Calculations on defect complex V_O + 2 H near the heterointerface of an amorphous Al₂O₃ film on amorphous SiO₂ (5.2 Å into the amorphous Al2O3 from interface 1) with r2SCAN (remark: one site in one model; one charge is only metastable; the passivant doesn't stay bonded at the defect; includes a wider rearrangement of the stack; the same calculation in HSE06 missed its lab check) yield a transition level above valence band of amorphous Al2O3 (+2/+1) of 5.83 eV.